Computed values

| Formula | Space group | Case | Functional | Result | measured |
|---|---|---|---|---|---|
| BC18O2F15 | P-1 | - | r²SCAN+rVV10 | net magnetic moment 0.00 μB/atom | - |
| Cu56Au12Si9 | R-3 | (0001) surface plane | r²SCAN | work function 4.96 eV | - |
| Zr3Se | P4/nmm | - | r²SCAN | mean surface energy of the equilibrium shape 0.45 J/m²; share of the equilibrium shape on its main form of face 79 %; flatness of the equilibrium shape 6.83; elongation of the equilibrium shape 1; sphericity of the equilibrium shape 0.53; formation energy of a 5 nm particle -0.563 eV per atom | - |
| Na2Li2MgB4 | P-3m1 | - | r²SCAN+rVV10 | net magnetic moment 0.00 μB/atom | - |
| Ba3In2O5Cl2 | I4/mmm | - | HSE06 | computed least direct gap 3.97 eV; computed band gap with spin-orbit coupling 3.01 eV | - |
| BaLa2NiS2 | P-3m1 | (01-12) surface plane, treated as non-magnetic | r²SCAN | surface energy 0.51 J/m2 | - |
| orthorhombic perovskite AgNbO3 | Pbcm | - | r²SCAN | density 6.75 g/cm³; energy above competing phases 15 meV/atom; cohesive energy 5.64 eV/atom | AgNbO3 (phase not stated): density = 6.8 g/cm³ (theoretical (X-ray) density) |
| Na3VSe4 | P212121 | - | HSE06 | computed least direct gap 1.97 eV | - |
| CaMgCl4 | I41/a | - | HSE06 | computed least direct gap 6.76 eV | - |
| Ag2MgSiSe4 | I-4 | - | r²SCAN+rVV10 | formation energy -0.60 eV/atom | - |
| Y6Hf12Ga4N9 | C2/m | (20-3) surface plane | r²SCAN | surface energy 1.98 J/m2 | - |
| Ni6Ag3Cd2In13 | P3m1 | - | r²SCAN | formation energy -0.12 eV/atom | - |
| MgZr2N | R-3m | - | r²SCAN | surface energy of the lowest termination of the easiest face 0.67 J/m²; work function of the lowest termination of the easiest face 3.97 eV | - |
| BiScS3 | Fddd | - | r²SCAN+rVV10 | shear modulus 26 GPa; Young's modulus 64 GPa | - |
| LaPdZn | Pnma | interstitial H | r²SCAN | binding energy of one added H atom 0.24 eV; volume that one added H atom takes up 3.1 Å³; change of the cell's net moment with one H atom added 0.00 μB | - |
| Ag4MgAl3O8 | R-3m | - | r²SCAN | bulk modulus 163 GPa | - |